First-principles data

crystal; symmetry; system; method; remark; result
bare TiN(100); -; reaction CF3C2H4SH → C3H4F3S* + H* (by C-H scission, with the H going to the surface's N), 1.16 nm² cell; r²SCAN+rVV10; -; "QTAIM charge of the reacting Ti atom at the transition state 1.84 e; QTAIM charge of the reacting N atom at the transition state -1.74 e; QTAIM charge of the reacting C atom at the transition state -0.20 e; QTAIM charge of the reacting H atom at the transition state 0.35 e"
Si(100)-(2×1):H with one H per dimer atom; -; etch step (*Si)2(*SiH)SiBr + H2O(g) → (*Si)2SiBr(OH) + *SiH2 (H2O breaking the Si-Si dimer bond), computational cell spanning 1.18 nm² in the surface plane; RPBE//r²SCAN+rVV10; r2SCAN+rVV10 missed its lab check on barriers; "activation energy from the adsorbed state 1.67 eV; energy of the transition state with respect to the infinitely separated reactants 1.81 eV; E_a (reverse) 1.85 eV; overall energy barrier (largest rise from any state to a later one) 1.81 eV"
two-atom system of uncharged Se and Bi in free space; -; lowest-lying state found, measured from the free-atom dissociation limit; scalar-relativistic LDA; "not checked against measurements; lacks spin-orbit coupling, which matters here"; "interaction energy at a separation of 1.8 Å 3.955 eV; interaction energy at a separation of 2 Å -1.555 eV; interaction energy at a separation of 2.2 Å -3.721 eV"
atomic H adsorbed on bare NiSi(010), in the setting Pnma, whose b is the shortest axis; -; coverage of 0.89 nm⁻²; r²SCAN+rVV10 in VASP; "not checked against measurements; the thin slab distorts; the surface is metastable, as it has a lower form"; "adsorption energy E_ads (negative = exothermic) -3.02 eV; adsorption energy relative to ½ H₂ -0.68 eV"
dissociation of SiIN(C(CH₃)(NCH₃))(CH₃)* into SiN(C(CH₃)(NCH₃))(CH₃)* and I* on Si-terminated NiSi₂(111); -; -; r²SCAN+rVV10//rev-vdW-DF2; not checked against measurements; reaction energy at infinite separation of the adsorbed species -0.14 eV
I adatoms on the Si-terminated (011) surface of MnP-type RhSi (axes b < a < c); -; 1.58 nm² of surface per periodic cell; RPBE//rev-vdW-DF2; not checked against measurements; E_form per adsorbate (mean, 10.1 nm⁻², I2(g) reference) -0.35 eV
amorphous In-Ga-Zn oxide (In:Ga:Zn = 2:2:1); -; O atom (bonded to 2 Ga and 1 Zn at 1.84 to 2.02 Å), defect-free, quenched sample 5; r2SCAN; "such values missed their lab check; a learned potential made the glass"; "¹⁷O quadrupole coupling C_Q (eQV_zz/h) 5.61 MHz; electric field gradient asymmetry parameter 0.37"
single In interstitial in low-density amorphous SiO₂; -; ensemble mean over amorphous models, lowest-energy site in each; PBEsol on r²SCAN geometries; "not checked against measurements; the glass is a bond-switching model; inside a band"; (+2/+1) defect level above the top of the valence band -0.65 eV
MoOCl₄ adsorbed on the Mo(110) surface; -; -; r²SCAN+rVV10//rev-vdW-DF2; "the same calculation in rev-vdW-DF2 missed its lab check on binding energies; some starts fell apart, so it may be short-lived"; "adsorption free energy in the harmonic approximation at 200 °C and 10 Pa -5.44 eV; adsorption free energy in the harmonic approximation at 300 °C and 10 Pa -5.17 eV; adsorption free energy in the harmonic approximation at 400 °C and 10 Pa -4.90 eV"
the reaction Mo(Cp)* → Mo(cyclo[CCHCHCHCH])* + H* on Si-terminated tetragonal MoSi2(112); -; -; harmonic transition-state theory on optB88-vdW//rev-vdW-DF2; the same calculation in rev-vdW-DF2 missed its lab check on barriers; "log10 of the forward rate constant in s⁻¹ at 200 °C -8.7; log10 of the forward rate constant in s⁻¹ at 300 °C -5.0; log10 of the forward rate constant in s⁻¹ at 400 °C -2.3; log10 of the reverse reaction rate per site in s⁻¹ at unit coverages and 300 °C -4.1"
the gas-phase reaction FeCl → Fe + Cl; -; -; a collision-limit estimate on CCSD(T)//PBE0-D3(BJ); "not checked against measurements; a ground state's spin is unsure; a large T1 diagnostic"; "log10 k_∞ (s⁻¹), upper bound, 200 °C -17.0; log10 k_∞ (s⁻¹), upper bound, 300 °C -11.5; log10 k_∞ (s⁻¹), upper bound, 400 °C -7.5"
W (110), bare; -; reaction Ru(chd)(CO)3 → Ru(chd)(CO)2* + CO* (Ru(chd)(CO)3 = tricarbonyl(1,3-cyclohexadiene)ruthenium), supercell area 1.13 nm², p_gas = 10 Pa; transition-state theory on r²SCAN+rVV10; "this method missed its lab check on sticking probabilities; the product can fall back, so it assumes a further step that takes 1 s"; "log10(net TOF / s⁻¹) at 150 °C, without competing reactions 3.9; log10(net TOF / s⁻¹) at 250 °C, without competing reactions 3.4; log10(net TOF / s⁻¹) at 350 °C, without competing reactions 3.0; log10(net TOF / s⁻¹) at 450 °C, without competing reactions 2.7"
single Zn adatom on a pseudomorphic Zn monolayer on Cu(100); -; -; transition-state theory on r²SCAN+rVV10; "not checked against measurements; the added element's arrangement is assumed"; "surface-diffusion hop rate per path, lowest-barrier direction, 25 °C 2.1e+08 s⁻¹; surface-diffusion hop rate per path, lowest-barrier direction, 100 °C 1.5e+09 s⁻¹; surface-diffusion hop rate per path, lowest-barrier direction, 250 °C 1.4e+10 s⁻¹; surface-diffusion hop rate per path, lowest-barrier direction, 400 °C 5e+10 s⁻¹"
wurtzite Al₀.₈₃Sc₀.₁₇N with 2.08% In on the cation sublattice; -; no applied stress, one SQS realization with cell contents Al₃₉Sc₈InN₄₈; PBEsol; -; v_L along c at constant D 9.39 km/s
freestanding HfO₂ membrane with (100) faces and 6 cation layers, derived from the polar oIII polymorph (Pca2_1); -; polar axis along c, each face with 2 extra O in peroxide form per 25 Å² surface cell; r²SCAN+rVV10; not checked against measurements; "ECN of cation layer 1 from each surface, averaged over the two sides 6.6; ECN of cation layer 2 from each surface, averaged over the two sides 6.5; ECN of cation layer 3 from each surface, averaged over the two sides 6.7"
1-dimethylamino-2-propanol adsorbed on α-cristobalite SiO2(101) with 4.9 single silanols per nm²; -; coverage 0.61 per nm², intact; ωB97M-V//r²SCAN+rVV10; the same calculation in r2SCAN+rVV10 missed its lab check; adsorption energy E_ads (negative = exothermic) -1.16 eV
amorphous GaZnO_x (Ga/Zn = 5/1); -; "Ga atom (neighbours O at 1.82, 1.85 and 1.86 Å; H at 1.60 Å; nearest metal Zn at 3.10 Å; 1.6 Å from the defect) at an O vacancy holding one H (charge +1; as H on metal; the missing O was bonded to 2 Ga and 2 Zn; nearest metals Ga at 1.9 Å, Zn at 2.0 Å, Zn at 2.3 Å, Ga at 2.4 Å and Ga at 3.2 Å)"; r2SCAN; "such values missed their lab check; a learned potential made the glass"; "nuclear quadrupole coupling constant C_Q of ⁷¹Ga -17.2 MHz; electric field gradient asymmetry parameter 0.69"
gas-phase reaction WO2I2 + NH3 → WO2I(NH2) + HI; -; -; r²SCAN-D4//PBE0-D3(BJ); not checked against measurements; ΔH_298K for the reaction 31.6 kJ mol⁻¹
β-Si₃N₄; P6₃/m; substitutional C on the Si site adjacent to a H interstitial defect, overall spin moment 1 μB when the defect charge is -2, 0 μB when it is -3, metastable arrangement when it is -3; HISS + one-dimensional multiphonon theory with HSE06 coupling; "it has rearranged away from the named sites; one charge is never the lowest (negative U); the repulsion is overstated; such values missed their lab check badly, and real capture can be far faster"; electron capture cross-section σ_n at room temperature via direct multiphonon emission, defect charge q = -2 before capture 1.1e-19 cm²
LuCu4Al8; I4/mmm; r2SCAN structure; HSE06; -; ⟨v_F⟩ 8.30 ×10⁵ m/s
wurtzite AlN with Sb on 25% of the cation sites; -; stress-free, one quasi-random Al36Sb12N48 cell; HSE06; the same calculation in r2SCAN+rVV10 missed its lab check; "electronic dielectric constant in the basal plane 6.42; ε_∞,∥ 6.89"
gas-phase dissociation AlH2(tBu) → AlH(tBu) + H; -; -; r²SCAN-D4//ωB97X-D3(BJ); not checked against measurements; bond dissociation energy at 0 K 3.38 eV
elementary step CH₂NH₂* + * → CHNH₂* + H* on Ru(0001); -; -; RPBE//rev-vdW-DF2; not checked against measurements; reaction energy at infinite separation of the adsorbed species -0.19 eV
gaseous Zn(GeH3)Cl; -; name: chloro(germyl)zinc; ωB97M-V//ωB97X-D3(BJ); not checked against measurements; "first vertical ionization energy 10.40 eV; adiabatic IE 9.74 eV; AEA 0.69 eV; vertical detachment energy of the anion 1.69 eV"
disordered RuO₂ on Ru(0001) with an OH density of 3.8 nm⁻² (ruthenium native-oxide model); -; "reaction Ru(tmm)(CO)3 → Ru(tmm)(CO)2* + CO (Ru(tmm)(CO)3 = tricarbonyl(trimethylenemethane)ruthenium) at a full inhibitor layer of (dimethylamino)trimethylsilane (bound by SiMe3(NMe2) + H* → SiC3H9* + C2H7N; 2.5 per nm²), supercell area 1.57 nm², p_gas = 10 Pa"; transition-state theory on r²SCAN+rVV10; "not checked against measurements; a surface atom is drawn up, over an unknown barrier; from a constrained structure, not a true saddle; one patch of a glass that a learned potential made; the true top may be higher; with estimated vibrations"; "Arrhenius E_a of the reaction from the adsorbed state at 250 °C 2.04 eV; log10 of the forward prefactor in s⁻¹ at 250 °C, with the adsorbed state as the initial state 12.4; log10 k_fwd (k_fwd in s⁻¹, adsorbed reactant) at 250 °C -7.2; base-10 logarithm of the reactive sticking coefficient, 250 °C -20.7"
bare Ir(111); -; "surface Ir atom (bonded to 9 Ir, and to Cl of the adsorbate; level with the adsorbate-free surface's top heavy atom; one of 6 alike) beside reacted SOCl2 (split into OS (on Ir) and 2 × Cl (on Ir)), coverage 0.98 per nm²"; r²SCAN on r²SCAN+rVV10 geometries; other products may be lower; "Ir Bader charge (ground state) 0.06 e; final-state Bader charge of Ir, including the core-hole charge -0.10 e; spread of initial-state Ir 4f7/2 binding-energy shifts over like sites (maximum minus minimum) 0.12 eV"
gas-phase unimolecular decomposition of the OsF₂ cation to OsF + F⁺; -; -; ωB97M-V//ωB97X-D3(BJ); "not checked against measurements; includes a large, rough spin-orbit shift"; energy change on dissociation at 0 K 12.57 eV
aqueous conversion of [Zr(C2O4)(OH)2(H2O)3] (pentagonal bipyramidal, singlet, ligand bound by 2 carboxyl O) to [Zr(C2O4)(OH)2(H2O)2] (octahedral, singlet, ligand bound by 2 carboxyl O); -; "balanced by liquid water; ligand, in any protonation state: oxalate"; LC-ωPBE-D3(BJ)/SMD//B3LYP-D4 with no outer waters; not checked against measurements; ΔG° at 25 °C -3.6 kJ mol⁻¹
In-Ga-Zn oxide (amorphous, 4:1:1 metal atomic ratio); -; O atom (bonded to 3 In at 2.00 to 2.11 Å), quenched, defect-free, sample ID 2; LAK on r²SCAN geometries; "such values missed their lab check; a learned potential made the glass"; ¹⁷O quadrupole coupling C_Q (eQV_zz/h) 4.72 MHz
additional F atom in a-Ti₄₂Si₈N₅₀; -; most stable site in one supercell, with Ti atoms at 2.03, 2.10 and 2.36 Å; r2SCAN; "a most stable site has a host atom moved to another place, and a lower one may have been missed; a learned potential made the glass"; "Bader atomic charge q(F) -0.81 e; approximate partial volume of F 7.5 Å³; max. displacement u_max of the host atoms (reached by N) 2.88 Å"
hexagonal La₂O₃; P3̄m1; substitutional Ru on the La site; HSE06; "less sure for a partly filled d or f shell; r2SCAN misplaces the host's 4f levels; the host's gap may be too narrow"; "(+3/+2) defect level above the top of the valence band 0.80 eV; (+3/+2) defect level below the bottom of the conduction band 4.47 eV; (+2/0) defect level above the top of the valence band 2.05 eV; (+2/0) defect level below the bottom of the conduction band 3.23 eV; (0/−1) defect level above the top of the valence band 3.07 eV; (0/−1) defect level below the bottom of the conduction band 2.20 eV"
zinc-blende ZnS(110), with one H2S for each top Zn, a third of them split into SH and H; -; "Cl atom (in Cl3Hf; bonded to Hf; one of 3 alike) of the adsorbed product of the step S-H* + HfCl4 → S-HfCl3* + HCl, surface coverage 0.82 nm⁻²"; PBEsol ΔSCF on r²SCAN+rVV10 geometries; "not checked against measurements; the surface is metastable, as it has a lower form; the product may have lower forms"; Cl 2p3/2 binding energy minus that of Cl bonded to Hf in gaseous HfCl₄ -2.73 eV